Zr3PdPt2Zn3In3 (Imm2, no. 44)
functional: HSE06
average DOS within approximately ±0.4 eV of the Fermi level: 0.301 states/eV per atom
ΔH_mix relative to ZrPtZnIn (F-43m) and ZrPdZnIn (F-43m): -1.182 meV per atom

NiPtPd8Bi2 (C2/m, no. 12), at a pressure of 3 GPa
functional: PBEsol
average DOS within approximately ±0.4 eV of the Fermi level: 0.864 states/eV per atom

α-TiCr2
functional: HSEsol
average DOS within approximately ±0.4 eV of the Fermi level: 0.378 states/eV per atom

Sr3FeO (Pm-3m, no. 221)
functional: PBEsol
average DOS within approximately ±0.4 eV of the Fermi level: 1.324 states/eV per atom
spin polarization near E_F: -60.04 %
maximum atom-resolved spin moment: 2.946 μB

Y6BiO12 (R-3, no. 148), -2.4% [0001] uniaxial strain
functional: LDA (VWN)
average DOS within approximately ±0.4 eV of the Fermi level: 0.574 states/eV per atom

Ba4Sr6PdPt (C2/m, no. 12)
functional: LDA
average DOS within approximately ±0.4 eV of the Fermi level: 1.040 states/eV per atom

ZnCuO2 (P4/mmm)
functional: vdW-DF-C09
average DOS within approximately ±0.4 eV of the Fermi level: 0.360 states/eV per atom
frequency of the highest optical mode at Γ in the computed cell: 491.3 1/cm
ΔH_mix relative to ZnO (Fm-3m) and CuO (Fm-3m): -1.551 meV per atom

CrMo2Fe6Si3 (Immm, no. 71)
functional: PBEsol
average DOS within approximately ±0.4 eV of the Fermi level: 0.912 states/eV per atom
spin polarization near E_F: 68.39 %
maximum atom-resolved spin moment: 1.507 μB

HfW3Se7Te (P3m1, no. 156)
functional: SCAN
average DOS within approximately ±0.4 eV of the Fermi level: 0.141 states/eV per atom

Zr6C5 (C2/m, no. 12), cell parameters taken from Ti6C5
functional: N12
average DOS within approximately ±0.4 eV of the Fermi level: 0.248 states/eV per atom

Pd3Au (R-3m)
functional: N12
average DOS within approximately ±0.4 eV of the Fermi level: 1.399 states/eV per atom

Pd4CuAuSn4 (C2/m, no. 12)
functional: HSE06
average DOS within approximately ±0.4 eV of the Fermi level: 0.249 states/eV per atom
ΔH_mix relative to Pd2AuSn2 (P-3m1) and Pd2CuSn2 (P-3m1): 2.498 meV per atom

W3Zn2CdIn6 (Fmmm, no. 69)
functional: r²SCAN+SOC
average DOS within approximately ±0.4 eV of the Fermi level: 0.177 states/eV per atom

RhAs (Pnma, no. 62)
functional: optB88-vdW
average DOS within approximately ±0.4 eV of the Fermi level: 0.524 states/eV per atom

Sc4Zn3CdSn4 (Imm2)
functional: N12
average DOS within approximately ±0.4 eV of the Fermi level: 0.445 states/eV per atom

Ta2NiAl3 (P63/mmc, no. 194)
functional: rev-vdW-DF2
average DOS within approximately ±0.4 eV of the Fermi level: 0.455 states/eV per atom

Pt3SSe5 (R3)
functional: LDA
average DOS within approximately ±0.4 eV of the Fermi level: 0.220 states/eV per atom

Si5C (P-6m2, no. 187), -3% [1-100] uniaxial strain
functional: GFN1-xTB (tight binding)
average DOS within approximately ±0.4 eV of the Fermi level: 0.167 states/eV per atom
E(ε) − E(0): 7.106 meV per atom
σ (uniaxial, tension positive): -4.292 GPa

LiPd2Au9 (P-3m1, no. 164)
functional: HSE06
average DOS within approximately ±0.4 eV of the Fermi level: 0.255 states/eV per atom

MnFeNi4 (Pmmm, no. 47)
functional: PBEsol
remark: doubtful: it relaxed to a cell whose proportions differ from the given one's by over 8%
average DOS within approximately ±0.4 eV of the Fermi level: 1.334 states/eV per atom
spin polarization near E_F: 10.33 %
frequency of the highest optical mode at Γ in the computed cell: 308.6 1/cm
maximum atom-resolved spin moment: 2.641 μB

MoAs2 (Pa-3, no. 205)
functional: PBEsol
average DOS within approximately ±0.4 eV of the Fermi level: 0.875 states/eV per atom
spin polarization near E_F: 23.41 %
maximum atom-resolved spin moment: 1.737 μB
energy difference ΔE with respect to the C2/m phase: 700.3 meV per atom

PdIn2 (Fm-3m)
functional: HSE06
average DOS within approximately ±0.4 eV of the Fermi level: 0.338 states/eV per atom

Nb2V3Al (R-3m)
functional: optB88-vdW
average DOS within approximately ±0.4 eV of the Fermi level: 1.105 states/eV per atom

In6S2Se2Te5 (C2/m)
functional: r²SCAN+D3(BJ)
average DOS within approximately ±0.4 eV of the Fermi level: 0.208 states/eV per atom

Ba2HgBiSb (P21/m, no. 11)
functional: HSE06
average DOS within approximately ±0.4 eV of the Fermi level: 0.192 states/eV per atom
G_VRH: 14.18 GPa
modulus of elasticity (Hill average): 36.51 GPa
frequency of the highest optical mode at Γ in the computed cell: 112.5 1/cm
Poisson's ratio (Voigt–Reuss–Hill average): 0.287
aggregate compressional wave velocity V_P: 2.642 km s⁻¹

Sr3CaRh4Sn4 (I4mm, no. 107)
functional: r²SCAN+D3(BJ)-ATM
average DOS within approximately ±0.4 eV of the Fermi level: 0.667 states/eV per atom
ΔH_mix relative to SrRhSn (P4/nmm) and CaRhSn (P4/nmm): 3.469 meV per atom

HfZrVN3 (P63mc, no. 186)
functional: LAK
average DOS within approximately ±0.4 eV of the Fermi level: 0.305 states/eV per atom

HfV2Al2In2 (Imm2)
functional: r²SCAN
average DOS within approximately ±0.4 eV of the Fermi level: 0.543 states/eV per atom
frequency of the highest optical mode at Γ in the computed cell: 363.4 1/cm
ΔH_mix relative to HfV2In4 (I4/mmm) and HfV2Al4 (I4/mmm): 37.34 meV per atom

GaB2N2P (P3m1)
functional: rVV10
average DOS within approximately ±0.4 eV of the Fermi level: 0.105 states/eV per atom

Ti6Nb4CoPd (I4/mmm, no. 139)
functional: PBEsol
average DOS within approximately ±0.4 eV of the Fermi level: 1.258 states/eV per atom

TiRhIr2Al8 (P4/mmm, no. 123)
functional: PBEsol+SOC
average DOS within approximately ±0.4 eV of the Fermi level: 0.497 states/eV per atom

Zr2ZnAl3 (P63/mmc, no. 194)
functional: PBEsol
average DOS within approximately ±0.4 eV of the Fermi level: 0.563 states/eV per atom